## regular Si–Si bond with 2 extra F near the interface of SiO₂ on Si₀.₇₅Ge₀.₂₅(001) strained to the silicon lattice, Si₀.₇₅Ge₀.₂₅ side of interface 1, d = 1.5 Å
r2SCAN results
remark: one site in one model; includes a wider rearrangement of the stack; its depth differs with its charge; not checked against measurements
binding energy (positive if bound) relative to 2 separate atoms of interstitial F 8.4 Å into the Si0.75Ge0.25 (Fermi level at the VBM of Si0.75Ge0.25): 3.33 eV
binding energy (positive if bound) relative to 2 separate atoms of interstitial F 8.4 Å into the Si0.75Ge0.25 (Fermi level at mid-gap of Si0.75Ge0.25): 3.90 eV
binding energy (positive if bound) relative to 2 separate atoms of interstitial F 8.4 Å into the Si0.75Ge0.25 (Fermi level at the CBM of Si0.75Ge0.25): 3.55 eV